[HSEsol] SrCoNiP2 in I-4m2, (100)-oriented surface, 7.6 Å thin film (remark: doubtful: it includes the strain energy of another functional's geometry): surface energy = 1.3 J/m²